DFT results

[HISS] Ba4Cu2AsP in #10: theoretical band gap = 1.32 eV
[HSE06] BaCaCu2Zn2 in #164 (remark: without LO-TO splitting): maximum zone-center phonon frequency (no LO-TO splitting) = 193 cm-1
[HSE06] Cs2SrCaI2Br4 in I4/mmm: lowest ω_opt(Γ) (< 0 if imaginary) = -29.30 cm-1
[HSE06] ordered Al1.5In0.5S3 in #8, +1% biaxial strain in the (001) plane: theoretical band gap = 3.53 eV
[PBEsol] ordered ZnSe0.2Te0.8 in #160: lowest ω_opt(Γ) (< 0 if imaginary) = 30.32 cm-1
[PBEsol] KInO2 in R-3m: ΔEf = -1.65 eV per atom
[PET-MAD-S 1.6 (machine-learned potential)] Ti2MoGeSi5 in C2: bulk modulus B = 152 GPa
[r²SCAN] In4N3Sb in #156 (remark: without LO-TO splitting): maximum zone-center phonon frequency (no LO-TO splitting) = 606 cm-1